First-principles data

Formula & Case & Method & Remark & Length of the shortest titanium–iodine bond [angstrom] & Longest Ti–I bond length [angstrom] & Shortest Ti–Si_surf bond distance [angstrom] & Longest Ti–Si bond length to the surface [angstrom] & Shortest Ti–Ni_surf bond distance [angstrom] & Longest Ti–Ni bond length to the surface [angstrom] \\
\hline
bare NiSi(010), in the setting Pnma, whose b is the shortest axis & Ti atom (bonded to 4 I, and to 3 Si and 4 Ni of the surface) of intact adsorbed TiI4, coverage 0.89 per nm² & r2SCAN+rVV10 & the thin slab distorts; the surface is metastable, as it has a lower form; partly dissociated, with a bond stretched by over 18%; at best metastable, as a reacted form is lower & 2.81 & 3.12 & 2.50 & 2.95 & 2.68 & 3.20 \\